First-principles data

[PET-OMat-S (machine-learned potential)] Ba-Cu-Zn compound Ba4CuZn (P4/mmm): ΔH_f = -0.05 eV atom⁻¹
[LDA] Rb2K2Ag2AsP (Pm): ΔH_f = -0.38 eV atom⁻¹
[rSCAN] YSc2InN4 (I4/mmm) (remark: doubtful: it includes the strain energy of another functional's geometry): ΔH_f = -1.52 eV atom⁻¹
[SG4] Zn2SnS4 (I-42m): volume per atom = 21.8 Å3/atom
[HSE06] SrNbP2O8 (C2/m): lowest zone-centre optic mode frequency (negative when imaginary) = 40.36 cm-1
[r2SCAN] coloradoite (mercury telluride): mass density = 7.676 g/cm3, mean NN distance = 2.846 Å, cell length a = 6.573 Å, average distance from the Hg site to its 4 nearest neighbors = 2.846 Å [observed: density 8.07 g/cm³ (coloradoite, natural mineral, specific gravity), a = 6.44 Å (sphalerite)]
[HSE06] Hg4S3Se (I4/mmm): density of states within about 0.2 eV of the Fermi energy = 0.347 states/eV per atom
[r2SCAN+SOC] Ti-Mo-W-Al compound Ti6MoW3Al2 (I4mm): volume per atom = 16.1 Å3/atom
[r2SCAN] In2GaAlP3Sb (Cm), under biaxial strain of -2% in the (001) plane: lowest zone-centre optic mode frequency (negative when imaginary) = 59.70 cm-1
[PET-OMat-S (machine-learned potential)] FeAsO4 (I41md): bulk modulus = 93 GPa
[PBEsol] Ca2HfS4 (I4/mmm): lowest zone-centre optic mode frequency (negative when imaginary) = -108.4 cm-1
[HSE06] SnSi4C (Imm2), at 12 GPa: density of states within about 0.2 eV of the Fermi energy = 0.175 states/eV per atom
[PBEsol] Rb2Ca2SbBi (P4mm) (remark: without LO-TO splitting): highest Γ-point phonon frequency = 192 cm-1
[HSE06] Mg2Zn3CdSe4Te2 (Cm): highest Γ-point phonon frequency of the simulation cell = 317.4 cm-1, mixing enthalpy with respect to P3m1 MgZn2Se2Te and P3m1 MgCd2Se2Te = 2.302 meV per atom
[HSE06] AlBP2 (P-4m2), at 12 GPa: computed band gap = 1.09 eV
[r2SCAN-L] Mo2SiGe3 (Amm2): density of states within about 0.2 eV of the Fermi energy = 0.153 states/eV per atom
[PBEsol] NaIrSe2 (R-3m) (remark: without LO-TO splitting): highest Γ-point phonon frequency = 220 cm-1
[PET-MAD-S 1.6 (machine-learned potential)] scandium indium gallium nitride (Sc3InGa2N6) (Pmmm): Hill-averaged shear modulus G_H = 137.2 GPa, polycrystalline Young's modulus (Hill) = 336.4 GPa, polycrystalline Poisson's ratio ν (Hill average) = 0.226, longitudinal wave speed c_L in a polycrystal = 8.064 km/s, shear sound speed (polycrystalline) = 4.801 km/s, Debye temperature Θ_D from the average sound velocity = 711.6 K
[PBEsol] Hf-Pd-Ga compound Hf2PdGa (Fm-3m): density of states within about 0.2 eV of the Fermi energy = 1.222 states/eV per atom, elastic stiffness constant C11 = 137.3 GPa, elastic stiffness constant C12 = 149.6 GPa, elastic stiffness constant C44 = 15.36 GPa, unscreened plasma energy averaged over polarisation directions = 3.904 eV, directionally averaged resistivity–mean free path product = 8.985 10⁻¹⁶ Ω m²
[PBEsol] zinc molybdenum oxide (Zn3MoO6) (R3): volume per atom = 10.7 Å3/atom
[PET-OMat-S (machine-learned potential)] Ca-Bi compound CaBi (P63/mmc): volume per atom = 35.5 Å3/atom
[vdW-DF2] NaBaLaWO6 (F-43m): ΔH_f = -2.99 eV atom⁻¹
[PBEsol] Co3CdN (Pm-3m) (remark: without LO-TO splitting): highest Γ-point phonon frequency = 524 cm-1
[EV93] GaAlS3 (Cc), +1% uniaxial strain along [001]: computed band gap = 2.76 eV